Simulation summary

r2SCAN predicts that Mn5Fe2O4S4 [I-4m2] has a theoretical density of 4.04 g/cm³, an energy relative to the most stable decomposition products of 162 meV/atom and a cohesive energy Ec of 4.51 eV atom⁻¹.
r2SCANh predicts that SbB2O4F [Pmn21] has an average volume per atom of 13.2 Å³/atom.
r2SCAN gives BiPbTi₆ [F4₁32] a maximum local magnetic moment of 0.71 μ_B, a magnetisation μ0M of 0.46 T, an unsigned degree of spin polarisation at EF of 37 % and an energy of the lowest non-ferromagnetic order relative to the ferromagnetic state of 21 meV per magnetic atom.
r2SCAN+rVV10 gives Be2BC [R-3m] a formation energy from the elements of -0.03 eV atom⁻¹.
PBEsol, quasi-harmonic to first order predicts that AlCuN₃P [C222₁] has an orientationally averaged linear TEC α at T = 300 K (GGA-PBEsol) of 5.1 ×10⁻⁶ K⁻¹, a PBEsol mean coefficient of linear thermal expansion (CLTE) between 300 and 1000 K of 6.8 ×10⁻⁶ K⁻¹, a PBEsol Grüneisen parameter γ at 300 K of 1.22 and a PBEsol temperature derivative of pressure at constant volume at 300 K of 3.26 MPa/K.
AFQMC on cohesion (with the RPA's size correction) predicts that RbOH·H₂O [Cmc2₁] has an AFQMC atomization energy per atom of 3.54 eV atom⁻¹ and a fraction of the cohesive energy due to electron correlation of 36 %.
r2SCAN+rVV10 predicts that LiTa2O5(OH) [P1] has an average volume per atom of 10.5 Å³/atom.
PBE force theorem predicts that Ni₁₁Zn [C2/m] (transition: Curie) has a paramagnetic Curie temperature θp (force theorem) of 325 K, a force-theorem magnon bandwidth of 425 meV and a magnon stiffness calculated with the force theorem of 710 meV Å².
PBE predicts that Au₂BaO₄ [I4₁/a] has a net magnetization of 0.00 μB per atom.
r2SCAN+U gives F₂H₂Mg₄Ni₃O₇ [P3m1] a formation energy from the elements of -2.25 eV atom⁻¹.
r2SCAN+rVV10 gives AlC₂KO₆ [C2/c] an average volume per atom of 10.9 Å³/atom.
optB86b-vdW gives Cl₂Cs₃ [R3̄m] a theoretical density of 2.95 g/cm³, an energy relative to the most stable decomposition products of 53 meV/atom and an electronic density of states at the Fermi level N(EF) of 0.25 per eV per atom.
HSE06 gives Br₆RhSnTl [P1] a calculated direct band gap of 2.40 eV.
PBEsol gives triclinic CuWO4 [P-1] a theoretical density of 7.77 g/cm³. In experiments on it, the density is 7.5 g/cm³ (298 K).
HSE06 gives R-niobium pentoxide [C2/m] a net magnetization of 0.00 μB per atom.
r2SCAN+U predicts that CuMnO₄Zn [Imma] has a net magnetization of 0.29 μB per atom.
DD-r2SCANH with spin-orbit coupling predicts that BaCdO2 [Pnma] has a minimum direct energy gap less the fundamental gap with the dielectric-dependent hybrid DD-r²SCANH of 0.11 eV.
r2SCAN predicts that BiK₂NaO₄ [P2/c] has an average volume per atom of 15.5 Å³/atom.
r2SCAN predicts that Cs2NaEuF6 [Fm-3m] has a net magnetization of 0.60 μB per atom.
PBE gives LiLuPt₂ [Fm3̄m] a theoretical density of 13.65 g/cm³, an energy relative to the most stable decomposition products of 21 meV/atom, a cohesive energy Ec of 5.14 eV atom⁻¹ and an electronic density of states at the Fermi level N(EF) of 0.35 per eV per atom.
r2SCAN predicts that NaInCr₂O₈·2H₂O [C2/m] has a shear modulus of elasticity of 21 GPa and a Young's modulus of 54 GPa.
r2SCAN gives K₂O₁₁P₄ [P1] a theoretical density of 2.38 g/cm³ and a cohesive energy Ec of 5.05 eV atom⁻¹.
r2SCAN+U gives Fe₄La₃O₁₂Pr [Pm] an average volume per atom of 12.2 Å³/atom.
PBE predicts that LiFe6Ge6 [P6/mmm] has a maximum local magnetic moment of 1.66 μ_B, a magnetisation μ0M of 0.00 T, an unsigned degree of spin polarisation at EF of 0.0 % and an energy of the lowest non-ferromagnetic order relative to the ferromagnetic state of -28 meV per magnetic atom.